compound  space group  system  theory  remark  result
InGa₂Al₂P₅  R3m  under biaxial strain of +3% in the (112̄0) plane  RPBE  -  calculated band gap 1.0 eV
Ni₃Al₄  C2/m  -  PBE  -  density of states within about 0.2 eV of the Fermi level 0.506 states/eV per atom
Cd₃SSeTe  P3m1  under biaxial strain of +1.5% in the (0001) plane  Stillinger-Weber (force field)  -  energy relative to the unstrained cell 3.896 meV/atom; mean in-plane stress, positive in tension 1.446 GPa
Rb₂Pd₃S₄  Fmmm  -  vdW-DF-cx  -  calculated band gap 1.1 eV
SrAl₂HfO₆  Imm2  -3% [100] uniaxial strain  SevenNet-0+D3(BJ) (machine-learned potential)  -  volume 10 Å³ per atom
Tl₄TiSnF₁₂  P3̄m1  -  MACE-MPA-0 (machine-learned potential)  -  volume 18 Å³ per atom
Ba₃In₂O₆  I4/mmm  under biaxial strain of -1.6% in the (100) plane  LDA  -  calculated smallest direct gap 1.357 eV
LuV₄Ag₃O₁₂  C2/m  -  r2SCAN  -  largest spin moment on one atom 0.820 μB
SnTe  Cmcm  -  rev-vdW-DF2  doubtful  density of states within about 0.2 eV of the Fermi level 0.031 states/eV per atom
SnGe2O6  C2  -1.2% biaxial strain in the (001) plane  r2SCAN  doubtful  lattice constant a 9.037 Å
In₄GaAlAs₆  P3m1  -  PET-OMAD-S (machine-learned potential)  without LO-TO splitting  top optical phonon 349 cm⁻¹
rock-salt LaAs  Fm-3m  at 4 GPa  PBEsol  without LO-TO splitting  top optical phonon 145 cm⁻¹